First-principles data

Calculations on Sc3Ru2Pt [P4/mmm, No. 123] with PBEsol yield a DOS within ~0.2 eV of E_F of 0.429 states/eV per atom. Calculations on CoPtSi2 [Pmc21, No. 26] with HISS yield a DOS within ~0.2 eV of E_F of 0.098 states/eV per atom, a polycrystalline shear modulus in the Voigt-Reuss-Hill approximation of 134.4 GPa, an aggregate Young's modulus Y (VRH) of 336.2 GPa, a ν_VRH of 0.251, a longitudinal acoustic velocity (polycrystalline average) of 6.337 km/s and a S-wave velocity of the polycrystalline material of 3.655 km/s. Calculations on Ca2In [P-62m] with HSE12 (remark: doubtful) yield a DOS within ~0.2 eV of E_F of 0.305 states/eV per atom. Calculations on La2PdCuO6 [R-3, No. 148] (ε_biax = +1% in the (0001) plane) with WC yield a DOS within ~0.2 eV of E_F of 0.500 states/eV per atom. With vdW-DF-cx, we obtain for Ru2B3 [P63/mmc, No. 194] (under 5 GPa pressure) a DOS within ~0.2 eV of E_F of 0.203 states/eV per atom. Calculations on ordered YTe0.5S0.5 [R-3m, No. 166] with LDA yield a DOS within ~0.2 eV of E_F of 0.344 states/eV per atom, a Fermi velocity averaged over the Fermi surface of 3.946 10⁵ m/s and an energy relative to the P63/mmc phase of 45.23 meV/atom. Calculations on FeCoAl2 [P4/mmm, No. 123] with r²SCAN-L yield a DOS within ~0.2 eV of E_F of 0.721 states/eV per atom, a Fermi velocity averaged over the Fermi surface of 2.821 10⁵ m/s, a spin polarization around the Fermi energy of -65.44 % and a max. atomic spin moment m_s of 0.607 Bohr magnetons. Calculations on Rb2AgRuF6 [Fm-3m, No. 225] with r²SCAN (remark: doubtful: the average over energy may be far from the value at the Fermi level itself, and can even change the other way) yield a DOS within ~0.2 eV of E_F of 0.833 states/eV per atom.